RPBE//rev-vdW-DF2 run on surface step AlH(CH3)2(ads) → AlH(CH3)(ads) + CH3(ads) on Al/Ni-terminated NiAl(110) with a preadsorbed CH3 coverage of 5.3 nm⁻², 0.94 nm² cell finished: activation barrier from the adsorbed reactant = 0.62 eV, reverse activation barrier from the separately adsorbed products = 0.27 eV, energy of the transition state relative to the gas-phase reactant = -0.29 eV, energy of the transition state less that on the clean surface, both relative to the gas = 0.25 eV
optB88-vdW//rev-vdW-DF2 run on SiH* → H* + Si* on Ir(100) (remark: the same calculation in rev-vdW-DF2 missed its lab check) finished: activation barrier from the adsorbed reactant = 0.82 eV
RPBE//rev-vdW-DF2 run on ligand-dissociation step Ni(CH3N(CH3)CH2CHN(CH3)CH3)* ⟶ Ni* + CH3N(CH3)CH2CHN(CH3)CH3* at the Ni(111) surface finished: activation barrier from the adsorbed reactant = 1.48 eV
RPBE//rev-vdW-DF2 run on the reaction C2H6* → 2 CH3* on Al-terminated Ni2Al3(10-11) finished: activation barrier from the adsorbed reactant = 2.23 eV, energy of the transition state relative to the gas-phase reactant = 2.32 eV
RPBE//rev-vdW-DF2 run on surface reaction Si3H8(ads) → SiH3SiH2SiH2(ads) + H(ads) on Co/Si-terminated CoSi(100) initially covered with PF3 at 4.3 per nm², 1.17 nm² cell finished: activation barrier from the adsorbed reactant = 0.23 eV, energy of the transition state relative to the gas-phase reactant = 0.30 eV
optB88-vdW//rev-vdW-DF2 run on the reaction Rh(CH2CHCHCH2)(Cp)* → Rh(CH2CHCHCH2)* + (Cp)* on Rh(111) precovered with 5.7 NH per nm², 1.57 nm² cell (remark: the same calculation in rev-vdW-DF2 missed its lab check on clean surfaces' barriers; an adsorbate's ring lies on the surface, and has nearly left its metal; an adsorbed state may be short-lived) finished: activation barrier from the adsorbed reactant = 0.08 eV
RPBE//rev-vdW-DF2 run on the reaction WOCl4* → WOCl3* + Cl* on Si-terminated tetragonal WSi2(112) precovered with 3.2 N(CH3)2 per nm², 1.24 nm² cell (remark: the layer rearranges into a higher form than its reference, and a lower one may exist; the reactant is unbound in this method, so this means little) finished: activation barrier from the adsorbed reactant = 1.03 eV
r²SCAN+rVV10//rev-vdW-DF2 run on AlCl2* → AlCl* + Cl* step on the (101) face of Al/Cu-terminated θ-CuAl2 (remark: the same calculation in rev-vdW-DF2 missed its lab check) finished: activation barrier from the adsorbed reactant = 0.26 eV
r²SCAN+rVV10//rev-vdW-DF2 run on the reaction Ni(Me-amd)2* → Ni(CH3NC(CH3)NCH2)(Me-amd)* + H* on Ni/Si-terminated NiSi(111) precovered with 2.6 H per nm², 1.54 nm² cell, Me-amd: N,N'-dimethylacetamidinate (remark: the same calculation in rev-vdW-DF2 missed its lab check on clean surfaces' barriers) finished: activation barrier from the adsorbed reactant = 0.98 eV, energy of the transition state relative to the gas-phase reactant = -3.97 eV, energy of the transition state less that on the clean surface, both relative to the gas = -0.11 eV
optB88-vdW//rev-vdW-DF2 run on the reaction Zn(C2H5)2* → Zn(C2H5)* + C2H5* on Ru(0001) precovered with 9.8 O per nm², 1.02 nm² cell (remark: the same calculation in rev-vdW-DF2 missed its lab check on clean surfaces' barriers; it may split as it lands) finished: activation barrier from the adsorbed reactant = 0.05 eV
RPBE//rev-vdW-DF2 run on the reaction HfH(NH2)CpCl2* → HfH(NH2)Cl2* + (Cp)* on Hf/N-terminated HfN(100) finished: activation barrier from the adsorbed reactant = 1.01 eV
RPBE//rev-vdW-DF2 run on dissociation of adsorbed Mo(cyclo[CCHCHCHCHCH])(C6H6) into Mo(C6H6)* and cyclo[CCHCHCHCHCH]* on Mo(110) (remark: an adsorbate's ring lies on the surface, and has nearly left its metal; the saddle has no imaginary mode on a rigid slab) finished: activation barrier from the adsorbed reactant = 0.87 eV
rev-vdW-DF2 run on Ta(CH3)3Cl2* → Ta(CH2)(CH3)2Cl2* + H* on the Si-terminated TaSi2(10-12) surface with 3.9 N(CH3)2/nm² preadsorbed, 1.53 nm² cell (remark: this method missed its lab check on clean surfaces' barriers; the surface itself rearranges; the layer rearranges into a higher form than its reference, and a lower one may exist; getting through the layer probably has a higher barrier) finished: activation barrier from the adsorbed reactant = 1.68 eV, energy of the transition state relative to the gas-phase reactant = 1.20 eV
RPBE//rev-vdW-DF2 run on Mo(NH3)P(PF3)* dissociation to MoP(PF3)* + NH3* on β-Mo2N(001) (Mo/N termination) finished: activation barrier from the adsorbed reactant = 0.72 eV
RPBE//rev-vdW-DF2 run on reaction Ru(acac)2(CO)2* → Ru(acac)2(CO)* + CO* on Al-terminated RuAl(100) precovered with 2.5 CH3 per nm², 1.61 nm² cell, acac: acetylacetonate finished: activation barrier from the adsorbed reactant = 1.08 eV
rev-vdW-DF2 run on elementary step Al(CH3)ClI* → Al(CH3)I* + Cl* on the Al/Cu-terminated η2-CuAl(001) surface, with cell axes ordered b < c < a (remark: this method missed its lab check) finished: activation barrier from the adsorbed reactant = 0.37 eV, energy of the transition state relative to the gas-phase reactant = -1.77 eV